Computed values

[DFT (r2SCAN)] LaFe2AsN [Cmcm]: Debye temperature from elastic constants = 451.5 K
[DFT-PBEsol] V5Cu [P2/m] (remark: doubtful: it relaxed to a cell whose proportions differ from the given one's by over 8%): Debye temperature from elastic constants = 410.6 K
[DFT-PBEsol] YHf2Zr3N6 [C2/m]: Debye temperature from elastic constants = 597.6 K
[DFT-PBEsol] NbAu2 [Cmcm]: Debye temperature from elastic constants = 263.8 K
[DFT (r2SCAN)] Mg2Pd3Pb [C2/m]: Debye temperature from elastic constants = 234.6 K
[DFT (r2SCAN)] Ca2Sn2Se3S [I4/mmm]: Debye temperature from elastic constants = 286.6 K
[DFT-PBEsol] Hf4TiC2N3 [Immm]: Debye temperature from elastic constants = 583.7 K
[DFT-PBEsol] KPbBr3 [Cmcm]: Debye temperature from elastic constants = 121.0 K
[DFT-PBEsol] W2Mo8Cr [C2/m]: Debye temperature from elastic constants = 440.5 K
[DFT-PBEsol] SrCa2O3 [P-3m1]: Debye temperature from elastic constants = 561.6 K
[MACE-MPA-0 (machine-learned potential)] Ca2IrRhSi2 [P2_1/m]: Debye temperature from elastic constants = 333.9 K
[DFT-PBEsol] Hf6CoPd2 [Amm2]: Debye temperature from elastic constants = 198.3 K